{"compound": "monoclinic HfO2(-111) hydroxylated to 2.3 OH/nm² at terminal sites and 2.3 OH/nm² at bridging sites", "system": "reaction O-H* + Ru(tmm)(CO)3 → O-Ru(CO)3(tmm·H)* (Ru(tmm)(CO)3 = tricarbonyl(trimethylenemethane)ruthenium), slab cell with a surface area of 1.31 nm²", "method": "ωB97M-V//r2SCAN+rVV10", "remark": "not checked against measurements; includes a surface proton's move; the reference surface relaxed to a lower form; the surface rearranged as it relaxed", "reaction energy (from the separated reactants to the adsorbed products) [eV]": -0.56}